PtCu₄ (space group I4/m) by r2SCAN -> √⟨v_F²⟩ 8.37 10⁵ m/s, ħω_p,a 6.75 eV, intraband plasma frequency for b-axis polarisation 6.75 eV, ω_p (E ∥ c) 6.53 eV